Simulation summary

Compound & Case & Method & Shortest adsorbate–surface Cl–Cu distance [Å] \\
\hline
ZrCp2Cl2 adsorbed on bare Cu(111) & adsorbed as the whole molecule, 1.14 per square nanometre & rev-vdW-DF2 & 2.50 \\